## GeCl3 [R-3], at 1 GPa
HSE06+D3 results
onset of strong absorption (10 per μm): 5.003 eV
reflectance at 589 nm: 7.784 %
refractive index at 589 nm: 1.774
extinction coefficient at 589 nm: 0.000
refractive index at 193 nm: 2.267
extinction coefficient at 193 nm: 0.133

## SnPbMg2Se2Te2 [P3m1], -3% biaxial strain in the (0001) plane, other dimensions held
TASK results
onset of strong absorption (10 per μm): 2.982 eV
reflectance at 589 nm: 23.06 %
refractive index at 589 nm: 2.847
extinction coefficient at 589 nm: 0.000
refractive index at 193 nm: 1.111
extinction coefficient at 193 nm: 1.736

## ordered Cd0.75Hg0.25S [Amm2], -1.5% biaxial strain in the (010) plane
HSE06 results
onset of strong absorption (10 per μm): 3.315 eV
reflectance at 589 nm: 18.93 %
refractive index at 589 nm: 2.528
extinction coefficient at 589 nm: 0.163
refractive index at 193 nm: 2.370
extinction coefficient at 193 nm: 1.083

## Cd5Pb3S7Te [Cm]
M11 results
onset of strong absorption (10 per μm): 7.047 eV
reflectance at 589 nm: 11.93 %
refractive index at 589 nm: 2.055
extinction coefficient at 589 nm: 0.000
refractive index at 193 nm: 2.592
extinction coefficient at 193 nm: 0.000